Calculated properties

Q: What does r2SCAN give for Al3Ru2 (I4/mmm)?
A: The unit-cell parameter a is 3.078 Å and the lattice constant c is 14.26 Å.